r2SCAN+rVV10 run on clean TiN (100) facet, reaction W(CO)6 → W(CO)5* + CO* at a full inhibitor layer of aniline (bound by aniline → C6H6N* + ½ H2; 4.5 per nm²), 1.78 nm² cell (remark: not checked against measurements) finished: final-state energy with products adsorbed, relative to reactants at infinite separation = 0.93 eV